| compound | symmetry | system | theory | remark | result |
|---|---|---|---|---|---|
| centrosymmetric orthorhombic (Pbcn) HfO2 with Lu dopants on 12.5% and Ta dopants on 12.5% of the metal sites | - | unstressed, disorder represented by a single Hf24Lu4Ta4O64 quasirandom cell | HSE06 on r2SCAN+rVV10 geometries | not checked against measurements | energy relative to the polar Pca21 phase -23.5 meV per formula unit |
| monoclinic HfO2 | P21/c | cobalt interstitial (Co_i), most stable geometry for each charge state | HSE06 | the supercell may bias an open shell's anisotropy; not checked against measurements | slope of the formation energy with tensile biaxial strain in the (001) plane (charge +2, Fermi level at the valence band top) -97 meV/%; slope of the formation energy with tensile strain under uniaxial stress along [100] (charge +2, Fermi level at the valence band top) -21 meV/% |